Relaxed structures from a DFT study of interstitial H in amorphous In-W oxide (In:W = 5:1)

They can include metastable forms and reference structures, such as a clean host or a free molecule. Learned potentials proposed many of the starting structures, and made any amorphous part.

A periodic cell (HIn50O105W10, charge +1), relaxed in r2SCAN:
166
Lattice="13.1703 0 0 0 13.1703 0 0 0 13.1703" pbc="T T T"
In 7.25 4.971 0.158
O 7.588 0.258 0.281
In 1.021 3.854 0.261
In 2.606 6.796 0.344
O 2.621 13.025 0.442
O 7.37 10.282 0.564
In 6.05 8.626 0.694
In 3.225 10.911 0.674
O 0.734 5.907 0.814
O 11.17 5.915 0.878
O 4.503 7.258 0.883
O 10.213 8.871 0.949
O 5.444 4.391 0.996
In 10.555 3.77 1.087
In 9.284 6.92 1.122
In 6.24 11.94 1.281
O 7.117 6.968 1.497
O 0.404 0.535 1.73
O 2.354 2.966 1.659
O 12.559 3.599 1.709
O 8.775 4.737 1.725
In 5.412 2.396 1.932
O 2.1 8.026 1.949
O 4.955 10.176 1.889
O 1.553 10.562 1.884
O 10.396 1.919 2.13
O 7.38 2.302 2.342
O 11.685 10.834 2.251
O 4.819 0.195 2.382
In 2.615 0.896 2.438
In 5.299 6.038 2.45
O 12.669 8.304 2.432
O 3.23 5.274 2.487
In 12.622 6.015 2.495
W 11.04 9.239 2.76
In 12.388 1.867 2.924
In 0.224 11.927 2.904
In 8.804 0.943 3
O 9.968 7.536 3.007
O 9.265 10.222 3.12
O 7.34 12.421 3.101
W 1.374 8.927 3.28
W 2.427 3.93 3.354
O 3.975 2.53 3.458
In 8.01 3.88 3.584
O 0.893 4.819 3.704
O 1.287 2.25 3.854
O 6.071 4.56 3.858
O 2.985 9.449 4.038
In 5.028 9.365 4.049
O 5.196 7.304 4.073
O 2.134 12.819 4.054
O 12.472 0.151 4.212
H 11.077 3.724 4.157
O 0.618 10.398 4.304
O 9.592 12.68 4.305
In 5.558 12.972 4.346
O 11.838 5.772 4.4
O 6.94 10.014 4.437
W 8.392 11.12 4.404
O 1.014 7.669 4.532
O 11.296 9.23 4.521
O 11.532 2.999 4.62
O 8.579 2.1 4.806
In 10.004 6.585 4.812
O 9.18 4.748 5.028
O 3.07 4.209 5.082
In 5.029 3.343 5.204
O 4.612 11.338 5.244
In 2.519 11.137 5.311
In 1.042 0.953 5.518
O 5.747 1.483 5.527
In 12.959 4.377 5.591
O 7.111 12.265 5.818
In 11.07 12.94 5.794
O 9.232 10.694 5.886
In 5.218 6.721 6.062
O 9.563 7.911 6.217
In 9.822 3.104 6.269
O 5.114 8.864 6.386
In 7.577 1.088 6.547
In 1.121 7.692 6.637
In 10.834 9.483 6.623
O 12.525 0.909 6.734
O 1.179 3.055 6.687
O 4.955 4.652 6.848
O 2.063 9.612 6.812
O 11.801 11.301 6.827
O 1.737 12.438 6.822
O 3.155 6.843 6.889
In 6.006 10.741 6.922
O 7.075 6.395 6.977
O 9.693 0.872 7.097
O 0.517 5.745 7.092
O 11.546 3.858 7.196
In 2.62 4.747 7.174
O 8.045 3.042 7.382
In 0.421 10.748 7.623
O 12.647 8.739 7.674
In 8.476 7.596 7.915
In 6.833 4.574 7.983
In 3.747 8.75 8.002
O 7.513 9.681 8.005
O 3.79 1.319 8.079
In 12.903 2.219 8.187
O 6.404 0.478 8.319
O 9.979 9.367 8.645
O 4.639 10.575 8.647
In 12.053 5.276 8.658
O 10.336 6.654 8.677
In 2.43 12.827 8.796
O 8.755 11.931 8.924
O 5.805 3.041 9.046
In 9.882 0.493 9.15
W 5.161 1.416 9.215
O 2.654 4.652 9.258
O 5.236 7.274 9.317
O 1.207 1.191 9.364
O 2.359 8.129 9.396
O 1.391 11.087 9.412
W 8.419 10.309 9.539
O 11.183 2.005 9.584
In 11.556 8.221 9.566
O 13.155 3.628 9.724
O 7.568 5.627 9.68
O 11.389 12.333 9.94
O 13.031 6.592 9.965
O 7.967 8.051 10.008
In 1.972 2.904 10.24
O 10.703 4.51 10.178
O 4.017 12.911 10.205
In 1.93 6.289 10.291
In 9.479 6.112 10.612
W 6.406 6.992 10.584
O 6.975 10.68 10.559
O 4 2.358 10.743
In 1.586 9.478 10.796
O 12.514 9.711 10.842
In 4.891 10.968 10.754
O 6.16 0.83 10.932
O 8.872 0.939 10.992
O 9.69 10.263 10.987
W 11.565 3.084 11.13
W 11.826 11.356 11.337
O 10.906 7.451 11.451
O 5.759 5.527 11.589
O 5.989 8.292 11.768
O 3.222 10.139 11.862
O 0.213 11.989 11.931
W 7.491 1.338 12.024
O 12.348 1.666 11.968
O 1.352 7.627 11.962
O 12.662 4.365 12.054
In 3.967 0.624 12.178
In 4.487 3.9 12.214
O 2.694 5.04 12.164
O 1.833 2.264 12.259
O 7.513 3.093 12.293
O 10.197 3.191 12.304
In 12.515 6.521 12.329
O 8.412 6.351 12.367
O 4.97 11.926 12.746
O 10.813 11.66 12.781
In 0.713 0.605 12.865
In 9.234 10.272 13.014
O 5.155 2.009 13.104

A periodic cell (HIn50O105W10, charge +1), relaxed in r2SCAN:
166
Lattice="13.1703 0 0 0 13.1703 0 0 0 13.1703" pbc="T T T"
O 7.601 0.238 0.157
In 1.086 3.863 0.258
In 7.688 4.309 0.298
In 2.657 6.782 0.32
O 7.33 10.363 0.477
O 2.568 13.05 0.468
In 5.941 8.771 0.591
In 3.174 10.965 0.623
O 0.789 5.92 0.81
O 4.595 7.221 0.84
O 5.69 4.494 0.869
O 11.272 5.939 0.89
O 10.249 8.898 0.878
In 9.394 6.92 1.012
In 10.751 3.787 1.144
In 6.191 12.006 1.226
O 2.358 2.961 1.683
O 0.376 0.596 1.805
O 12.691 3.626 1.798
O 7.245 7.438 1.759
O 4.887 10.245 1.782
In 5.447 2.502 1.947
O 8.986 4.82 1.872
O 2.17 8.069 1.888
O 1.52 10.576 1.851
O 7.523 2.499 1.983
O 10.474 1.906 2.093
O 11.729 10.86 2.216
O 4.857 0.251 2.358
In 5.326 6.009 2.4
O 12.696 8.33 2.391
In 2.637 0.917 2.452
O 3.302 5.229 2.48
In 12.72 6.041 2.521
H 7.504 7.894 2.577
W 11.06 9.271 2.704
In 8.825 0.982 2.876
In 0.252 11.959 2.919
O 9.919 7.589 2.95
O 9.306 10.295 2.991
O 7.371 12.54 2.996
In 12.382 1.932 3.078
W 1.399 8.954 3.216
W 2.434 3.918 3.382
O 4.007 2.527 3.461
In 8.071 3.888 3.593
O 6.069 4.417 3.695
O 0.955 4.865 3.764
O 1.349 2.269 3.91
O 3.017 9.49 3.981
O 5.316 7.257 4.065
In 5.036 9.332 4.12
O 6.922 10.098 4.106
O 2.161 12.832 4.056
O 12.548 0.136 4.287
O 0.644 10.393 4.282
W 8.407 11.162 4.292
O 9.606 12.698 4.26
In 5.566 12.962 4.31
O 11.885 5.864 4.402
O 1.059 7.688 4.467
O 11.283 9.248 4.464
O 8.501 2.087 4.67
In 10.009 6.572 4.73
O 11.592 2.828 4.809
O 3.1 4.191 5.108
O 9.079 4.812 5.106
In 5.05 3.337 5.209
In 2.528 11.146 5.293
O 4.625 11.359 5.266
O 5.756 1.468 5.503
In 1.023 0.979 5.593
In 12.835 4.341 5.571
O 7.135 12.245 5.739
O 9.157 10.572 5.758
In 11.106 12.973 5.768
In 9.888 3.085 6.105
In 5.229 6.724 6.099
O 9.612 7.839 6.213
O 5.137 8.9 6.335
In 7.572 1.072 6.518
In 1.078 7.676 6.585
In 10.807 9.455 6.583
O 1.133 3.039 6.701
O 5.014 4.653 6.828
O 3.147 6.842 6.846
O 2.031 9.597 6.769
O 11.739 11.272 6.781
O 1.735 12.412 6.814
O 12.567 0.746 6.936
O 9.688 0.846 7.014
O 7.093 6.395 6.987
In 5.983 10.832 6.97
In 2.539 4.754 7.136
O 0.483 5.734 7.068
O 8.096 3.011 7.283
O 11.497 3.867 7.28
In 0.374 10.737 7.574
O 12.616 8.723 7.669
In 6.893 4.534 7.944
In 8.489 7.603 7.904
In 3.715 8.779 7.947
O 3.701 1.366 8.017
O 7.48 9.679 7.994
O 6.244 0.316 8.207
In 12.854 2.275 8.202
O 9.948 9.353 8.619
O 4.581 10.615 8.617
In 11.981 5.278 8.716
O 10.288 6.642 8.746
In 2.311 12.841 8.799
O 5.868 2.921 8.937
O 8.769 11.917 8.86
In 10.012 0.422 9.023
W 5.084 1.361 9.126
O 5.242 7.49 9.11
O 2.598 4.658 9.224
O 2.328 8.126 9.346
O 1.158 1.234 9.387
O 1.299 11.076 9.395
W 8.396 10.319 9.519
O 11.133 2.024 9.639
In 11.492 8.222 9.6
O 7.47 5.618 9.702
O 13.088 3.642 9.807
O 11.454 12.277 9.884
O 12.987 6.594 10.017
O 7.968 8.017 10.02
In 1.958 2.925 10.249
O 3.913 12.955 10.172
O 10.625 4.536 10.295
In 1.919 6.298 10.263
W 6.269 7.029 10.454
O 6.939 10.726 10.508
O 4.024 2.38 10.683
In 9.347 6.146 10.681
In 4.852 11.055 10.715
O 6.135 0.686 10.841
O 8.931 0.776 10.844
In 1.587 9.467 10.761
O 12.498 9.676 10.9
O 9.651 10.257 10.966
W 11.481 3.091 11.187
O 5.371 5.651 11.227
W 11.867 11.356 11.328
O 10.835 7.421 11.509
O 5.953 8.299 11.709
W 7.527 1.186 11.818
O 3.214 10.158 11.823
O 7.395 2.969 11.927
O 1.398 7.613 11.938
O 0.233 12.015 11.935
O 12.241 1.668 12.049
O 12.604 4.324 12.149
In 3.855 0.72 12.168
O 1.814 2.212 12.243
In 4.574 3.955 12.158
O 2.687 4.985 12.18
In 12.525 6.509 12.316
O 10.092 3.213 12.412
O 8.333 6.076 12.543
O 10.812 11.687 12.732
O 4.911 12.027 12.686
In 0.628 0.634 12.943
In 9.222 10.317 13.003
O 4.992 2.111 13.152

A periodic cell (HIn50O105W10, charge +1), relaxed in r2SCAN:
166
Lattice="13.1703 0 0 0 13.1703 0 0 0 13.1703" pbc="T T T"
In 7.275 4.953 0.158
O 7.585 0.261 0.288
In 1.013 3.851 0.305
In 2.609 6.802 0.335
O 7.358 10.291 0.537
O 2.605 13.05 0.474
In 6.044 8.63 0.662
In 3.21 10.93 0.677
O 0.765 5.905 0.849
O 4.518 7.238 0.847
O 11.179 5.93 0.882
O 10.226 8.9 0.931
O 5.446 4.394 0.962
In 10.567 3.765 1.124
In 9.294 6.943 1.09
In 6.229 11.949 1.282
O 7.123 6.976 1.461
O 2.368 2.992 1.695
O 8.792 4.767 1.732
O 0.378 0.604 1.802
O 12.56 3.641 1.774
O 2.131 8.146 1.847
In 5.406 2.387 1.92
O 4.957 10.173 1.871
O 1.534 10.624 1.885
O 10.398 1.888 2.094
O 7.384 2.359 2.304
O 11.687 10.861 2.276
O 4.811 0.199 2.401
In 5.301 6.038 2.422
O 12.674 8.323 2.4
In 2.594 0.915 2.483
O 3.244 5.29 2.55
In 12.63 5.971 2.512
W 11.055 9.249 2.74
In 0.219 11.965 2.938
In 8.787 0.973 2.985
O 9.939 7.57 2.974
In 12.321 1.933 3.059
O 9.277 10.262 3.109
O 7.332 12.443 3.096
W 1.383 8.955 3.231
W 2.44 3.932 3.403
O 4.011 2.552 3.473
In 8.01 3.935 3.575
O 0.906 4.807 3.757
O 1.339 2.249 3.902
O 6.07 4.611 3.876
O 5.2 7.32 4.04
In 5.044 9.38 4.011
O 2.997 9.46 4.008
O 2.139 12.814 4.084
O 12.497 0.146 4.28
O 0.622 10.381 4.291
O 9.568 12.725 4.336
O 11.865 5.839 4.424
O 1.056 7.648 4.443
O 6.949 10.026 4.437
W 8.404 11.143 4.402
In 5.556 12.967 4.365
O 11.285 9.182 4.509
O 8.535 2.167 4.759
O 11.528 2.861 4.774
In 10.047 6.635 4.773
O 3.104 4.201 5.142
In 5.064 3.346 5.214
O 8.932 4.951 5.159
O 4.63 11.302 5.247
In 2.532 11.12 5.309
O 5.756 1.48 5.548
In 1.028 0.95 5.573
In 12.836 4.289 5.557
O 7.112 12.264 5.826
In 11.085 12.973 5.827
O 9.231 10.686 5.88
In 5.106 6.68 5.998
In 9.865 3.153 6.128
H 7.776 5.902 6.073
O 9.546 7.894 6.237
O 5.13 8.789 6.4
In 7.606 1.096 6.534
In 1.076 7.663 6.548
In 10.825 9.47 6.616
O 1.132 3.013 6.707
O 7.209 6.326 6.779
O 2.05 9.567 6.787
O 11.802 11.266 6.782
O 1.779 12.4 6.832
O 12.601 0.73 6.909
O 5.05 4.689 6.853
O 3.103 6.804 6.873
In 6.028 10.691 6.908
O 0.47 5.717 7.029
O 9.693 0.867 7.096
In 2.489 4.719 7.166
O 8.097 3.046 7.34
O 11.504 3.849 7.268
In 0.42 10.743 7.595
O 12.649 8.72 7.651
In 6.842 4.488 8.023
In 8.538 7.595 7.982
In 3.723 8.742 7.984
O 7.526 9.634 8.014
O 3.784 1.313 8.086
In 12.858 2.215 8.211
O 6.407 0.497 8.312
O 4.648 10.554 8.63
In 12.069 5.279 8.659
O 10.367 6.67 8.7
O 9.991 9.371 8.663
In 2.39 12.83 8.813
O 8.745 11.934 8.906
In 9.866 0.509 9.149
O 5.8 3.026 9.109
W 5.15 1.386 9.223
O 2.633 4.634 9.241
O 5.304 7.27 9.231
O 1.19 1.192 9.403
O 1.381 11.057 9.398
O 7.63 5.722 9.514
O 2.449 8.116 9.467
W 8.421 10.323 9.548
O 11.166 2.002 9.646
In 11.593 8.234 9.57
O 13.144 3.625 9.751
O 13.058 6.607 9.937
O 11.376 12.342 9.935
O 7.988 8.079 10.056
O 10.72 4.528 10.197
O 4.002 12.91 10.203
In 1.953 2.902 10.266
In 1.945 6.276 10.302
O 6.958 10.693 10.539
In 9.512 6.121 10.627
W 6.418 7.016 10.553
In 4.872 10.967 10.743
O 3.98 2.349 10.759
In 1.588 9.468 10.801
O 6.144 0.794 10.933
O 12.517 9.735 10.86
O 8.84 0.937 10.992
O 9.668 10.293 10.996
W 11.562 3.102 11.161
W 11.847 11.389 11.336
O 5.816 5.507 11.495
O 10.932 7.463 11.458
O 5.923 8.298 11.72
O 3.208 10.154 11.869
O 0.226 12.048 11.915
W 7.46 1.337 12.028
O 12.331 1.7 12.039
O 1.327 7.622 11.97
O 12.679 4.385 12.08
O 2.723 5.06 12.14
In 3.939 0.631 12.191
In 4.51 3.903 12.183
O 1.826 2.276 12.295
O 7.502 3.102 12.257
O 10.186 3.246 12.325
O 8.393 6.351 12.337
In 12.53 6.532 12.357
O 10.833 11.681 12.783
O 4.949 11.935 12.75
In 0.686 0.633 12.939
In 9.239 10.321 13.03
O 5.192 1.992 13.087

A periodic cell (HIn50O105W10, charge +1), relaxed in HSE06:
166
Lattice="13.1703 0 0 0 13.1703 0 0 0 13.1703" pbc="T T T"
In 7.279 4.952 0.156
O 7.568 0.24 0.25
In 0.992 3.859 0.316
In 2.601 6.833 0.309
O 7.347 10.286 0.528
O 2.61 13.073 0.471
In 6.044 8.617 0.652
In 3.214 10.956 0.668
O 0.772 5.905 0.845
O 11.184 5.925 0.895
O 4.493 7.255 0.883
O 10.212 8.89 0.945
O 5.468 4.416 0.974
In 10.559 3.751 1.126
In 9.298 6.928 1.114
In 6.226 11.94 1.284
O 7.123 6.978 1.455
O 2.318 3.012 1.728
O 8.795 4.751 1.737
O 0.38 0.604 1.803
O 12.544 3.634 1.772
O 4.953 10.171 1.849
In 5.418 2.414 1.938
O 2.093 8.12 1.859
O 1.551 10.621 1.876
O 10.395 1.885 2.111
O 7.384 2.329 2.326
O 11.691 10.852 2.264
O 4.821 0.186 2.416
In 5.312 6.045 2.432
O 12.664 8.328 2.41
In 2.607 0.921 2.495
In 12.636 5.96 2.501
O 3.287 5.259 2.639
W 11.06 9.254 2.74
In 0.22 11.966 2.923
In 8.797 0.97 3.014
O 9.933 7.587 2.986
In 12.319 1.932 3.063
O 9.276 10.278 3.106
O 7.341 12.44 3.094
W 1.388 8.966 3.228
W 2.437 3.917 3.43
O 4 2.533 3.465
In 8.01 3.922 3.57
O 6.069 4.566 3.835
O 0.916 4.801 3.765
O 1.333 2.232 3.923
In 5.042 9.377 3.984
O 3.001 9.462 3.991
O 5.232 7.323 4.058
O 2.127 12.811 4.075
O 12.484 0.138 4.268
O 0.632 10.395 4.271
O 11.857 5.819 4.391
O 1.051 7.686 4.448
O 6.935 10.038 4.408
W 8.396 11.136 4.394
O 9.551 12.717 4.363
In 5.569 12.959 4.367
O 11.282 9.22 4.495
O 8.546 2.171 4.767
O 11.525 2.856 4.777
In 10.053 6.624 4.757
O 8.934 4.953 5.137
In 5.068 3.345 5.206
O 3.094 4.135 5.182
O 4.627 11.296 5.237
In 2.536 11.129 5.296
O 5.779 1.485 5.523
In 1.006 0.936 5.56
In 12.813 4.291 5.551
O 7.101 12.254 5.837
In 11.085 12.974 5.826
O 9.209 10.644 5.856
In 5.109 6.694 6.015
In 9.859 3.17 6.118
H 7.8 5.941 6.102
O 9.637 7.861 6.252
O 5.123 8.782 6.425
In 7.606 1.096 6.54
In 1.067 7.674 6.543
In 10.836 9.487 6.613
O 1.089 3.035 6.705
O 5.133 4.717 6.798
O 7.253 6.359 6.814
O 2.044 9.573 6.776
O 11.808 11.275 6.782
O 1.779 12.4 6.826
O 12.593 0.745 6.896
O 3.086 6.797 6.869
In 6.02 10.68 6.906
O 0.44 5.739 7
O 9.681 0.833 7.106
In 2.42 4.734 7.154
O 8.111 3.045 7.334
O 11.487 3.865 7.263
In 0.426 10.752 7.59
O 12.657 8.743 7.652
In 6.874 4.493 8.013
In 8.579 7.632 7.97
In 3.701 8.76 7.976
O 7.531 9.645 8.008
O 3.793 1.302 8.08
In 12.856 2.224 8.198
O 6.41 0.545 8.341
O 4.641 10.556 8.621
In 12.054 5.277 8.662
O 10.365 6.668 8.721
O 9.986 9.367 8.662
In 2.39 12.844 8.806
O 8.745 11.92 8.96
In 9.892 0.488 9.138
O 5.754 3.06 9.059
W 5.137 1.424 9.222
O 2.584 4.641 9.22
O 5.292 7.21 9.262
O 1.206 1.216 9.371
O 1.388 11.068 9.388
O 2.473 8.127 9.479
O 11.17 1.997 9.647
O 7.625 5.66 9.568
In 11.598 8.232 9.564
W 8.399 10.309 9.559
O 13.131 3.619 9.745
O 13.07 6.614 9.888
O 7.971 8.039 10.02
O 11.375 12.323 9.957
O 10.723 4.524 10.21
O 4.003 12.929 10.205
In 1.946 2.91 10.264
In 1.94 6.288 10.286
W 6.424 6.96 10.549
O 6.924 10.666 10.517
In 9.518 6.121 10.631
O 3.973 2.363 10.749
In 4.853 10.996 10.725
In 1.601 9.476 10.791
O 6.145 0.87 10.948
O 12.528 9.747 10.859
O 8.87 0.926 10.975
O 9.615 10.232 11.004
W 11.579 3.1 11.149
W 11.868 11.389 11.349
O 10.963 7.447 11.441
O 5.832 5.466 11.517
O 5.964 8.224 11.735
O 3.204 10.18 11.861
O 0.215 12.079 11.934
W 7.507 1.322 12.009
O 12.361 1.715 12.016
O 1.317 7.627 11.954
O 12.69 4.393 12.066
O 2.738 5.104 12.125
In 3.954 0.642 12.192
In 4.483 3.92 12.209
O 1.814 2.315 12.295
O 7.529 3.058 12.323
O 10.226 3.227 12.328
O 8.444 6.317 12.364
In 12.527 6.52 12.365
O 4.947 11.952 12.746
O 10.824 11.635 12.764
In 0.701 0.663 12.952
In 9.227 10.285 13.03
O 5.067 2.056 13.134

A periodic cell (HIn50O105W10, charge +1), relaxed in r2SCAN:
166
Lattice="13.1703 0 0 0 13.1703 0 0 0 13.1703" pbc="T T T"
In 7.374 4.707 0.053
O 7.605 0.203 0.221
In 1.032 3.858 0.292
In 2.645 6.782 0.366
O 7.333 10.34 0.529
O 2.584 13.053 0.472
In 5.94 8.755 0.65
In 3.174 10.953 0.664
O 0.769 5.918 0.843
O 11.22 5.908 0.877
O 4.599 7.196 0.881
O 10.241 8.906 0.904
O 5.561 4.431 0.991
In 9.384 6.935 1.024
In 10.6 3.765 1.122
In 6.195 11.983 1.274
O 2.356 2.972 1.683
O 8.782 4.8 1.676
O 0.368 0.607 1.799
O 12.583 3.638 1.774
O 7.238 7.404 1.789
O 4.89 10.227 1.845
O 2.175 8.142 1.861
O 1.498 10.609 1.863
In 5.43 2.418 1.953
O 10.409 1.909 2.116
O 7.442 2.344 2.187
O 11.696 10.858 2.253
O 4.822 0.216 2.395
O 12.687 8.324 2.401
In 2.61 0.916 2.469
O 3.22 5.27 2.485
In 5.258 5.989 2.48
In 12.652 5.987 2.522
H 7.495 7.829 2.623
W 11.05 9.258 2.732
In 0.224 11.967 2.926
In 8.805 0.938 2.961
O 9.929 7.557 2.961
In 12.341 1.94 3.061
O 9.283 10.246 3.057
O 7.34 12.464 3.068
W 1.372 8.957 3.218
W 2.422 3.918 3.394
O 4 2.543 3.473
In 8.03 3.871 3.531
O 6.074 4.507 3.817
O 0.908 4.818 3.755
O 1.343 2.259 3.896
O 2.99 9.505 3.989
O 5.262 7.279 4.094
In 5.008 9.345 4.132
O 2.138 12.828 4.076
O 6.929 10.024 4.244
O 12.515 0.143 4.279
O 0.621 10.383 4.284
O 9.597 12.663 4.297
O 11.894 5.889 4.44
W 8.393 11.122 4.358
In 5.559 12.955 4.352
O 1.083 7.665 4.453
O 11.284 9.215 4.491
O 8.517 2.084 4.736
O 11.599 2.828 4.807
In 10.009 6.577 4.762
O 9.093 4.793 5.007
O 3.097 4.215 5.107
In 5.049 3.331 5.228
In 2.516 11.138 5.308
O 4.617 11.336 5.286
O 5.748 1.461 5.539
In 1.018 0.97 5.581
In 12.844 4.329 5.573
O 9.175 10.594 5.832
O 7.124 12.233 5.79
In 11.099 12.96 5.797
In 9.884 3.105 6.092
In 5.224 6.698 6.106
O 9.575 7.864 6.215
O 5.131 8.869 6.384
In 7.59 1.082 6.535
In 1.09 7.667 6.567
In 10.819 9.448 6.606
O 1.152 3.027 6.701
O 2.038 9.581 6.786
O 11.768 11.258 6.79
O 1.75 12.404 6.832
O 12.585 0.731 6.925
O 4.996 4.638 6.862
O 3.149 6.835 6.88
O 7.08 6.393 7.016
In 5.993 10.784 6.979
O 9.694 0.829 7.054
O 0.502 5.725 7.062
In 2.561 4.738 7.162
O 8.115 3.027 7.311
O 11.503 3.868 7.268
In 0.395 10.737 7.601
O 12.634 8.716 7.668
In 8.482 7.603 7.918
In 6.899 4.534 7.969
In 3.717 8.749 7.977
O 7.492 9.666 8.024
O 3.745 1.344 8.059
In 12.863 2.255 8.189
O 6.317 0.372 8.264
O 9.961 9.361 8.649
In 12.036 5.294 8.677
O 10.33 6.67 8.711
O 4.614 10.562 8.654
In 2.353 12.835 8.812
O 8.753 11.923 8.907
O 5.864 2.96 8.997
In 9.976 0.443 9.073
W 5.127 1.376 9.174
O 2.631 4.651 9.251
O 5.233 7.238 9.316
O 1.169 1.209 9.394
O 2.383 8.127 9.415
O 1.341 11.067 9.412
W 8.408 10.316 9.547
O 11.156 2.019 9.626
In 11.542 8.233 9.589
O 7.573 5.584 9.708
O 13.13 3.642 9.757
O 11.434 12.29 9.914
O 13.025 6.609 9.987
O 7.962 8.011 10.033
In 1.958 2.908 10.245
O 10.7 4.554 10.247
O 3.963 12.924 10.193
In 1.936 6.292 10.29
In 9.446 6.151 10.636
W 6.39 6.954 10.589
O 6.951 10.691 10.551
O 4.01 2.361 10.711
In 4.865 11.008 10.748
In 1.592 9.467 10.8
O 6.158 0.745 10.9
O 8.939 0.79 10.924
O 12.511 9.695 10.902
O 9.66 10.255 10.996
W 11.545 3.101 11.153
W 11.86 11.364 11.35
O 10.888 7.438 11.497
O 5.763 5.475 11.569
O 5.962 8.257 11.775
W 7.547 1.208 11.916
O 3.221 10.142 11.869
O 0.229 12.024 11.949
O 12.315 1.689 12.02
O 1.379 7.613 11.972
O 7.503 2.975 12.101
O 12.668 4.361 12.096
In 3.901 0.668 12.175
In 4.476 3.903 12.212
O 2.704 5.047 12.175
O 1.835 2.26 12.266
O 10.165 3.22 12.337
In 12.547 6.517 12.328
O 8.318 6.346 12.434
O 4.928 11.984 12.727
O 10.813 11.686 12.763
In 0.669 0.642 12.937
In 9.214 10.325 13.027
O 5.041 2.065 13.142

A periodic cell (HIn50O105W10, charge +1), relaxed in HSE06:
166
Lattice="13.1703 0 0 0 13.1703 0 0 0 13.1703" pbc="T T T"
O 4.961 2.114 0.004
In 7.369 4.724 0.055
O 7.59 0.185 0.196
In 1.02 3.862 0.298
In 2.637 6.806 0.342
O 7.328 10.334 0.524
O 2.59 13.077 0.466
In 3.166 10.981 0.643
In 5.93 8.75 0.663
O 0.777 5.913 0.837
O 11.229 5.898 0.885
O 4.57 7.205 0.919
O 10.236 8.891 0.92
O 5.581 4.446 1.013
In 9.398 6.915 1.046
In 10.59 3.745 1.121
In 6.182 11.971 1.263
O 2.31 2.978 1.709
O 8.787 4.778 1.676
O 0.364 0.604 1.799
O 12.568 3.627 1.766
O 7.23 7.398 1.787
O 4.865 10.251 1.758
O 1.498 10.614 1.85
O 2.137 8.133 1.854
In 5.436 2.43 1.961
O 10.401 1.9 2.129
O 7.43 2.319 2.23
O 11.691 10.846 2.259
O 4.825 0.205 2.408
O 12.68 8.329 2.417
In 2.618 0.917 2.475
O 3.244 5.238 2.549
In 5.251 5.989 2.499
In 12.658 5.971 2.509
H 7.497 7.821 2.614
W 11.056 9.255 2.736
In 0.215 11.971 2.917
In 8.808 0.933 2.99
O 9.917 7.568 2.972
In 12.334 1.939 3.062
O 9.278 10.255 3.051
O 7.343 12.463 3.061
W 1.385 8.979 3.205
W 2.417 3.9 3.414
O 3.994 2.533 3.461
In 8.023 3.866 3.53
O 6.074 4.49 3.816
O 0.913 4.808 3.754
O 1.336 2.244 3.912
O 3.009 9.532 3.947
O 5.266 7.26 4.131
O 2.12 12.83 4.065
In 5.002 9.312 4.223
O 6.896 10.045 4.187
O 12.493 0.139 4.269
O 0.632 10.398 4.266
W 8.376 11.108 4.339
O 9.57 12.648 4.328
O 11.898 5.88 4.414
O 1.106 7.708 4.447
In 5.57 12.935 4.352
O 11.27 9.229 4.486
O 8.54 2.09 4.745
O 11.597 2.836 4.804
In 10.026 6.576 4.753
O 9.101 4.802 4.977
O 3.084 4.161 5.135
In 5.049 3.322 5.222
In 2.514 11.154 5.289
O 4.61 11.335 5.305
O 5.775 1.46 5.502
In 0.994 0.963 5.568
In 12.833 4.331 5.566
O 9.133 10.532 5.796
O 7.113 12.218 5.801
In 11.091 12.96 5.8
In 9.882 3.132 6.08
In 5.232 6.679 6.138
O 9.643 7.82 6.245
O 5.138 8.861 6.409
In 7.597 1.088 6.527
In 1.083 7.675 6.55
In 10.809 9.458 6.611
O 1.12 3.043 6.699
O 5.036 4.637 6.835
O 2.035 9.586 6.766
O 11.766 11.259 6.782
O 1.747 12.408 6.821
O 12.575 0.744 6.909
O 3.146 6.835 6.888
O 0.495 5.742 7.029
In 5.999 10.785 6.999
O 9.68 0.797 7.072
O 7.084 6.407 7.055
In 2.518 4.747 7.153
O 8.122 3.037 7.294
O 11.495 3.883 7.26
In 0.397 10.741 7.585
O 12.642 8.734 7.659
In 8.505 7.607 7.921
In 6.919 4.536 7.971
In 3.693 8.773 7.963
O 7.5 9.664 8.025
O 3.762 1.363 8.053
In 12.859 2.259 8.174
O 6.328 0.435 8.279
O 4.613 10.566 8.646
In 12.029 5.29 8.677
O 10.337 6.667 8.731
O 9.958 9.352 8.655
In 2.353 12.853 8.795
O 5.841 2.999 8.996
O 8.755 11.899 8.959
In 9.974 0.432 9.079
W 5.124 1.415 9.175
O 2.589 4.658 9.234
O 1.186 1.233 9.359
O 5.239 7.194 9.373
O 2.415 8.143 9.43
O 1.35 11.076 9.386
O 11.161 2.008 9.63
In 11.551 8.23 9.579
W 8.391 10.294 9.564
O 13.12 3.63 9.746
O 7.597 5.562 9.728
O 13.041 6.611 9.944
O 11.417 12.28 9.939
O 7.955 7.994 10.024
In 1.953 2.915 10.243
O 10.711 4.544 10.248
O 3.964 12.954 10.174
In 1.938 6.307 10.273
O 6.918 10.665 10.528
In 9.47 6.139 10.643
W 6.419 6.922 10.605
O 4.002 2.38 10.713
In 4.85 11.05 10.732
In 1.601 9.48 10.783
O 6.158 0.811 10.906
O 8.943 0.796 10.918
O 12.522 9.711 10.889
O 9.613 10.201 11.011
W 11.568 3.096 11.138
W 11.872 11.363 11.358
O 10.927 7.423 11.479
O 5.815 5.43 11.591
O 6.005 8.184 11.818
O 3.206 10.187 11.848
W 7.565 1.202 11.916
O 12.34 1.702 12.005
O 1.374 7.616 11.953
O 0.214 12.054 11.955
O 12.692 4.366 12.073
In 3.913 0.69 12.17
O 7.543 2.944 12.192
In 4.466 3.927 12.223
O 2.724 5.082 12.166
O 1.821 2.287 12.264
O 10.213 3.216 12.332
In 12.555 6.502 12.323
O 8.372 6.323 12.447
O 4.931 12.027 12.694
O 10.808 11.638 12.753
In 0.678 0.663 12.949
In 9.207 10.289 13.037
